Pd4Se (P-421c), +2.4% uniaxial strain along [001] / r²SCAN / volume 15.9 Å3/atom
stannite-type Cu2CdSnTe4, +0.8% [001] uniaxial strain / HSE / volume 30.6 Å3/atom
monoclinic Mg2Zn3Se3S2 (#8) / MACE-MPA-0+D3(BJ) (machine-learned potential) / volume 22.7 Å3/atom
monoclinic LaScAu2O6 (#10) / r²SCAN / volume 14.4 Å3/atom